Task: estimate the r2SCAN+rVV10//rev-vdW-DF2 result for the reaction MoO2(CH3)I* + H* → MoO2I* + CH4* on Mo(111) (remark: the same calculation in rev-vdW-DF2 missed its lab check).
Answer: activation barrier with respect to the separately adsorbed reactants 1.05 eV

Task: estimate the rev-vdW-DF2 result for the reaction hfac* + H2O* → Hhfac* + OH* on Rh(100) (Hhfac: hexafluoroacetylacetone (enol), hfac: hexafluoroacetylacetonate) (remark: this method missed its lab check; a lower minimum lies just before the saddle).
Answer: activation barrier with respect to the separately adsorbed reactants 0.03 eV

Q: What does rev-vdW-DF2 give for the reaction Ir(CH2CHCH2)2* + O* → Ir(CH2CHCH2)* + CH2CH(CH2)O* on Ir(100) (remark: this method missed its lab check; only an estimate, as no saddle converged)?
A: The activation barrier with respect to the separately adsorbed reactants is 3.01 eV.

Task: estimate the RPBE//rev-vdW-DF2 result for the reaction Ru(C6H6)(chd)* + O* → Ru(C6H6)* + cyclo[CH(O)CH2CH2CHCHCH]* on Ru(10-11) (chd: 1,3-cyclohexadiene) (remark: the path may rise further; only an estimate, as no saddle converged).
Answer: activation barrier with respect to the separately adsorbed reactants 1.85 eV

Q: What does r2SCAN+rVV10//rev-vdW-DF2 give for the elementary step H2O* + O* → 2OH* on RuAl(110) with mixed Al/Ru termination (remark: the same calculation in rev-vdW-DF2 missed its lab check; the slab's lower magnetic state isn't used)?
A: The activation barrier with respect to the separately adsorbed reactants is 0.31 eV.